Computed values

Crystal & Symmetry & System & Functional & Result \\
\hline
Cs-Ag compound Cs₅Ag₃ & P3m1 & - & GGA-PBEsol & density of states within about 0.2 eV of the Fermi level 0.696 states/eV per atom \\
Ta2Nb3C5 & R-3m & - & LDA & density of states within about 0.2 eV of the Fermi level 0.357 states/eV per atom \\
hafnium zirconium vanadium nitride HfZr₂V₂N₅ & R-3m & - & GGA-PBE & density of states within about 0.2 eV of the Fermi level 0.503 states/eV per atom \\
SiC & Pmma & at 4 GPa & r²SCAN & density of states within about 0.2 eV of the Fermi level 0.182 states/eV per atom; mean Fermi velocity 8.776 10⁵ m/s \\